Simulation summary

Q: What does RPBE give for BaGa3AlThN6 (P1) (compare: mixture)?
A: The RPBE equilibrium volume is 14.77 Å³/atom and the RPBE formation energy is -0.609 eV/atom.

Q: What does RPBE give for TiV3O (P4/nmm) (compare: mixture)?
A: The RPBE equilibrium volume is 12.33 Å³/atom, the RPBE formation energy is -0.941 eV/atom and the maximum local magnetic moment (RPBE) is 0.00 μ_B.

Q: What does RPBE give for Mg6AgZn3 (P63mc) (compare: mixture)?
A: The RPBE equilibrium volume is 20.65 Å³/atom and the RPBE formation energy is -0.085 eV/atom.

Q: What does RPBE give for Ti7Ge2N10 (P-3m1) (compare: mixture)?
A: The RPBE equilibrium volume is 11.21 Å³/atom and the RPBE formation energy is -1.071 eV/atom.